Computed values

InGeSb (space group R3̄m)
functional: PBEsol
elastic Debye temperature: 195.2 K

GaAlAsSb (space group Pmc21)
functional: PET-MAD-S 1.6+D3(BJ) (machine-learned potential)
elastic Debye temperature: 303.9 K

NbTa₂N₃ (space group Ima2)
functional: PBEsol
elastic Debye temperature: 579.9 K

AuCs₃I₂ (space group I4/mmm)
functional: PBEsol
elastic Debye temperature: 88.55 K

SnSSe (space group I2₁2₁2₁)
functional: r2SCAN
elastic Debye temperature: 150.4 K

ZnPtY₂ (space group P4/mmm)
functional: HSE06
elastic Debye temperature: 258.5 K

CuHf₃ (space group P4/mmm)
functional: HSE06
elastic Debye temperature: 266.8 K

BaPt2Cd (space group R-3m)
functional: PBEsol
elastic Debye temperature: 181.7 K

CuNaS (space group P6₃/mmc)
functional: PBEsol
elastic Debye temperature: 349.0 K

Al₄GaN₅ (space group Imm2)
functional: PET-OMAD-S (machine-learned potential)
elastic Debye temperature: 807.8 K

GaInS₂ (space group Ima2)
functional: PET-MAD-S 1.6 (machine-learned potential)
elastic Debye temperature: 242.5 K

Mg₅Se₄Te (space group R3m)
functional: PBEsol
elastic Debye temperature: 225.8 K